Formula & Symmetry & System & Theory & Remark & Result & experimental value \\
\hline
trigonal Te & P3₁21, No. 152 & +2.4% biaxial strain parallel to (0001) & PBE+D3 & - & E_strained − E_unstrained 4.542 meV/atom; average in-plane stress (tensile positive) 0.869 GPa & - \\
Li₂PbSi & P6₃/mmc, No. 194 & at 2 GPa & PBE & doubtful & electronic density of states near the Fermi level (within about 0.2 eV) 0.344 states/eV per atom & - \\
galena (PbS) & Fm3̄m, No. 225 & NaCl-type starting structure & PBE & - & G_H 31.18 GPa; VRH Young's modulus 78.69 GPa; C11 131.0 GPa; C12 17.17 GPa; C44 20.35 GPa & shear modulus = 31.9 GPa (galena, single crystal, 298 K), Young's modulus = 70.2 GPa (rock salt, ultrasonic sound velocity), C11 = 127 GPa (galena, single crystal, 298 K), C12 = 28.9 GPa (galena, 298 K), C44 = 24.8 GPa (galena, single crystal, 298 K) \\
ScGaO₃ & R3c, No. 161 & -2% biaxial strain parallel to (0001) & PET-MAD-S 1.6+D3(BJ) (machine-learned potential) & - & E_strained − E_unstrained 11.08 meV/atom; average in-plane stress (tensile positive) -8.588 GPa & - \\